GGA-PBE run on (100)-oriented AuCuSn8 surface (space group C222), 13.3 Å thick film finished: average nearest-neighbour interatomic distance = 2.744 Å, extent of the slab's atomic coordinates along the surface normal = 12.24 Å, smallest interatomic separation = 2.659 Å